{"compound": "TbAlB4", "space_group": "Pbam", "method": "r2SCAN", "phonon-limited resistivity at 300 K [μΩ cm]": 12.0}
{"compound": "ThNb₂WO₁₀", "space_group": "Cmm2", "method": "r²SCAN+rVV10", "net magnetic moment [μB/atom]": 0.00}
{"compound": "La₇Mg₂N₈", "space_group": "P3̄m1", "method": "r2SCAN", "net magnetic moment [μB/atom]": 0.00}
{"compound": "Si7P8", "space_group": "P21/m", "method": "HSE06", "calculated band gap [eV]": 1.75}